Calculated properties

compound; symmetry; functional; hole eff. mass (directional harmonic avg.) [m0]; measured
zinc-blende CdSe; F-43m; PW91; 0.137; CdSe (P63mc): hole mass 0.6 m_e (density-of-states)